Simulation summary

Crystal; Space group; Case; Functional; Remark; Result
Y3Ir; Cmcm; at 6 GPa; DFT-r2SCAN; -; density of states within about 0.2 eV of the Fermi level 0.908 states/eV per atom
FeRhPdMn; I-4m2; -; PBEsol+SOC; -; "density of states within about 0.2 eV of the Fermi level 0.774 states/eV per atom; largest spin moment on one atom 3.302 μB; largest orbital moment on one atom, in size 0.079 μB"
tetragonal Ru4Ir5; I4/mmm, no. 139; -; DFT (LDA); -; density of states within about 0.2 eV of the Fermi level 0.903 states/eV per atom
rhombohedral Au2SnSb2; R-3m, no. 166; under biaxial strain of -1.5% in the (0001) plane; DFT (LDA); -; "density of states within about 0.2 eV of the Fermi level 0.465 states/eV per atom; mean in-plane stress, positive in tension -0.793 GPa"
RuI3; R-3; -; rev-vdW-DF2; -; density of states within about 0.2 eV of the Fermi level 1.203 states/eV per atom
SrNiO2; P4/mmm; -; PBEsol+SOC; -; "density of states within about 0.2 eV of the Fermi level 0.699 states/eV per atom; largest spin moment on one atom 0.425 μB; largest orbital moment on one atom, in size 0.064 μB"
cubic Cu4N; Pm-3m, no. 221; at the lattice parameters of Co4N; DFT-r2SCAN; -; "density of states within about 0.2 eV of the Fermi level 0.294 states/eV per atom; shear modulus (Hill average) 79.98 GPa; Young's modulus (Hill average) 216.5 GPa; elastic constant C12 153.2 GPa; elastic constant C44 53.94 GPa; Poisson's ratio (Hill average) 0.354"
Ga4SbBi3; R3m; -; DFT-PBEsol; -; density of states within about 0.2 eV of the Fermi level 0.081 states/eV per atom
orthorhombic Ti4CN; Cmmm, no. 65; -; optB88-vdW; -; density of states within about 0.2 eV of the Fermi level 0.599 states/eV per atom
trigonal Hf2Zr3N4; P-3m1, no. 164; under biaxial strain of -1.5% in the (0001) plane; DFT-PBEsol; doubtful: the average over energy may be far from the value at the Fermi level itself, and can even change the other way; density of states within about 0.2 eV of the Fermi level 0.440 states/eV per atom
tetragonal Cs2Cd2PBi; P4mm, no. 99; at the lattice parameters of Cs2Cd2AsBi; TM; -; density of states within about 0.2 eV of the Fermi level 0.078 states/eV per atom
orthorhombic ScNi2Pt2Au; Imm2, no. 44; -; DFT-PBEsol; -; density of states within about 0.2 eV of the Fermi level 0.822 states/eV per atom
trigonal Co2Mg3; P-3m1, no. 164; at the lattice parameters of Co2In3; PBEsol+SOC; -; "density of states within about 0.2 eV of the Fermi level 1.280 states/eV per atom; largest spin moment on one atom 1.126 μB; largest orbital moment on one atom, in size 0.112 μB"
Pt2AuSn4; R-3m; -; r²SCAN+rVV10; -; density of states within about 0.2 eV of the Fermi level 0.304 states/eV per atom
orthorhombic ordered Cu3Si0.5Ge0.5; Pmm2, no. 25; ε_[100] = -1%, uniaxial; LDA (VWN); -; density of states within about 0.2 eV of the Fermi level 0.272 states/eV per atom
Ti3Se4; C2/m; at 6 GPa; DFT-PBEsol; -; "density of states within about 0.2 eV of the Fermi level 0.714 states/eV per atom; largest spin moment on one atom 0.000 μB"